Computed values

SrGeSe2 (C2/c) by r2SCAN+rVV10 => bulk over shear modulus 1.98, longitudinal sound speed 3.57 km/s, transverse sound speed 1.96 km/s, mean sound speed 2.19 km/s, Debye temperature 214 K, minimum lattice thermal conductivity 0.45 W/(m K)